Computed values

| Crystal | System | Functional | Remark | Average ECN of La | Mean La–ligand bond length [angstrom] | Average Bader charge of La [e] | Minimum distance between lanthanum atoms [angstrom] | Shortest La–V_O distance [angstrom] | Average change in bond vectors far from the dopants [angstrom] |
|---|---|---|---|---|---|---|---|---|---|
| unsupported (101) nanosheet comprising 6 cationic layers of t-ZrO2 (P42/nmc) | Miller indices based on a 3.6 × 3.6 × 5.2 Å unit cell, unpassivated, 2 La_Zr + 1 V_O per 45 Å² cell, La in the surface cation layer | r2SCAN+rVV10 | not checked against measurements | 6.45 | 2.428 | 2.15 | 3.58 | 4.12 | 0.03 |